Computed values

OCFO(ads) → CO2(ads) + F(ads) on the Ir(100) surface by harmonic transition-state theory on r²SCAN+rVV10//rev-vdW-DF2 (remark: the same calculation in rev-vdW-DF2 missed its lab check on barriers; the saddle is mainly another motion than the bond's breaking) -> log10 k_fwd (s⁻¹) at 200 °C 2.3, log10 k_fwd (s⁻¹) at 300 °C 4.2, log10 k_fwd (s⁻¹) at 400 °C 5.6, log10(k_rev/s⁻¹) at 300 °C, per site at unit coverages 4.2
HCN(ads) → CN(ads) + H(ads) on the Rh(100) surface by harmonic transition-state theory on r²SCAN+rVV10//rev-vdW-DF2 (remark: the same calculation in rev-vdW-DF2 missed its lab check on barriers) -> log10 k_fwd (s⁻¹) at 200 °C 8.5, log10 k_fwd (s⁻¹) at 300 °C 9.4, log10 k_fwd (s⁻¹) at 400 °C 10.0, log10(k_rev/s⁻¹) at 300 °C, per site at unit coverages 5.8, reactive sticking coefficient at 300 °C (log10) 0.0
reaction Ru(CH2CHCHCH2)(PhEt)* → Ru(cyclo[C(CHCH3)CHCHCHCHCH])(CH2CHCHCH2)* + H* on Ru(0001) precovered with 3.8 NH per nm², 1.59 nm² cell, PhEt: ethylbenzene by harmonic transition-state theory on RPBE//rev-vdW-DF2 (remark: a bond is so stretched that an adsorbate may be little more than its pieces; may be too fast, as any rise to the separated fragments isn't counted; the reactant is unbound in this method, so this means little) -> log10 k_fwd (s⁻¹) at 200 °C 4.9, log10 k_fwd (s⁻¹) at 300 °C 6.2, log10 k_fwd (s⁻¹) at 400 °C 7.1
the reaction Al(CH3)3* → Al(CH3)2* + CH3* on Al-terminated θ-CuAl2(001) precovered with 3.8 (Cp) per nm², 1.83 nm² cell by harmonic transition-state theory on optB88-vdW//rev-vdW-DF2 (remark: the same calculation in rev-vdW-DF2 missed its lab check on clean surfaces' barriers; the surface itself rearranges; the barrier may be far too high, as the path may not begin at the reactant's lowest pose; the layer rearranges into a higher form than its reference, and a lower one may exist; the search may have missed a lower arrangement of the layer) -> log10 k_fwd (s⁻¹) at 200 °C -6.3, log10 k_fwd (s⁻¹) at 300 °C -3.2, log10 k_fwd (s⁻¹) at 400 °C -1.0